DFT results

Hf<sub>2</sub>CSi [#59], at 3 GPa by DFT-r2SCAN => N(E) within ~0.2 eV of E<sub>F</sub> 0.220 states/eV per atom
rock-salt ZnS [Fm-3m] by r2SCAN+rVV10 (remark: doubtful: it includes the strain energy of another functional's geometry) => energy per atom referenced to form 1 in space group R3m 281.5 meV/atom
NiZnO2 [Cm] by rigid-ion Morse (force field) (remark: not the ground state) => volume 11.8 Å3/atom
WO3 [Ama2], on the lattice of CrO3 by PBE+D3(BJ) => ε(0) 6.2; vs measured: unstrained WO3 (P21/c): static permittivity = 300